crystal & system & functional & principal ¹³C hyperfine value (smallest in size) [MHz] & principal ¹³C hyperfine value (middle in size) [MHz] & principal ¹³C hyperfine value (largest in size) [MHz] & core-polarization part of the isotropic ¹³C hyperfine coupling [MHz] \\
\hline
diamond (carbon) & $\mathrm{V_{C}}$, charge -1, spin 3/2, about Td symmetry, nucleus: C with 4 C at 1.50 to 1.55 Å, 1.5 Å from the atom with the most spin, mean of 12 alike & DFT-HSE06 & -4.40 & -6.50 & -6.80 & 0.62 \\
4H-carborundum & $\mathrm{Zn_{Si}}$, 4H polytype, charge +1, spin 3/2, on the hexagonal site of Si, about C3v symmetry, nucleus: C with 4 Si at 1.88 to 1.89 Å, 2.95 Å from the atom with the most spin, mean of 3 alike & DFT-HSE06 & 1.34 & 1.52 & 6.71 & -1.90 \\